DFT results

* Ni4PdAgIn6 [P2/m]: r²SCAN mean distance from the Pd site to its 10 nearest neighbours 2.691 Å